First-principles data

| compound | functional | remark | lg(k$_{fwd}$/s⁻¹) at 200 °C | lg(k$_{fwd}$/s⁻¹) at 300 °C | lg(k$_{fwd}$/s⁻¹) at 400 °C | lg(k$_{rev}$/s⁻¹) at 300 °C, site-normalised, unit coverages |
|---|---|---|---|---|---|---|
| reaction cyclo[C(CH2CH3)(Si)CHCHCHCH]* → (EtCp)* + Si* on Si-terminated CoSi2(111) | harmonic transition-state theory on rev-vdW-DF2 | this method missed its lab check on barriers | 5.1 | 6.5 | 7.4 | 6.8 |